Calculated properties

At the level of a mean-field microkinetic model on RPBE//rev-vdW-DF2 (worse than guessing on published processes), thermal ALD of MoSi2 on Mo/Si-terminated tetragonal MoSi2(110) from Mo(N(CH3)2)4, then Si3H8 (doses: 10 Pa for 2 s then 100 Pa for 10 s, with 5 s purges) (remark: this model missed its lab check; growth from the precursor alone may be false; the model has no sink for the precursor's carbon, so any that stays limits growth; saturation is unsure, as dense layers rebuild the surface; no growth of MoSi2; that may be false, as this functional puts deposition too far uphill) shows a net number of Mo atoms deposited per unit area per cycle at 100 °C of 0.00 atoms/nm², a net number of Si atoms deposited per unit area per cycle at 100 °C of 0.00 atoms/nm², a net number of Mo atoms deposited per unit area per cycle at 200 °C of 0.00 atoms/nm², a net number of Si atoms deposited per unit area per cycle at 200 °C of 0.00 atoms/nm², a net number of Mo atoms deposited per unit area per cycle at 300 °C of 0.00 atoms/nm² and a net number of Si atoms deposited per unit area per cycle at 300 °C of 0.00 atoms/nm².
At the level of a mean-field microkinetic model on RPBE//rev-vdW-DF2 (worse than guessing on published processes), the thermal ALD process for Mo5Si3 with MoI4 as the first precursor and SiH4 as the second reactant on Si-terminated Mo5Si3(110) (doses: 10 Pa for 2 s then 100 Pa for 10 s, with 5 s purges) (remark: this model missed its lab check; growth from the precursor alone may be false; some by-products' volatility is assumed; no growth of Mo5Si3; that may be false, as this functional puts deposition too far uphill) shows a net number of Mo atoms deposited per unit area per cycle at 100 °C of 0.00 atoms/nm², a net number of Si atoms deposited per unit area per cycle at 100 °C of 0.00 atoms/nm², a net number of Mo atoms deposited per unit area per cycle at 200 °C of 0.00 atoms/nm², a net number of Si atoms deposited per unit area per cycle at 200 °C of 0.00 atoms/nm², a net number of Mo atoms deposited per unit area per cycle at 300 °C of 0.013 atoms/nm² and a net number of Si atoms deposited per unit area per cycle at 300 °C of 0.026 atoms/nm².
At the level of a mean-field microkinetic model on RPBE//rev-vdW-DF2 (worse than guessing on published processes), thermal atomic layer deposition of Mo on Mo(111) from MoOCl4 and SiH4, with MoOCl4 dosed first (doses: 10 Pa for 2 s then 100 Pa for 10 s, with 5 s purges) (remark: this model missed its lab check; some by-products' volatility is assumed; self-limited growth, with solid MoSi2 favoured) shows a net number of Mo atoms deposited per unit area per cycle at 200 °C of 0.93 atoms/nm².
At the level of a mean-field microkinetic model on optB88-vdW//rev-vdW-DF2 (worse than guessing on published processes), thermal ALD Mo2N from Mo(CO)6 + NH3 (in that order) on Mo/N-terminated β-Mo2N(001) (doses: 10 Pa for 2 s then 100 Pa for 10 s, with 5 s purges) (remark: this model missed its lab check; the model lacks some of a nitride's states, so a lack of growth may be false; growth from the precursor alone may be false; the model has no sink for the precursor's carbon, so any that stays limits growth; saturation is unsure, as dense layers rebuild the surface; unlimited, CVD-like growth from an endless supply of gas, with solid C favoured; the precursor alone deposits more if its residues can form a compound; not yet steady) shows a net number of Mo atoms deposited per unit area per cycle at 400 °C of 16000 atoms/nm² and a net number of N atoms deposited per unit area per cycle at 400 °C of 10000 atoms/nm².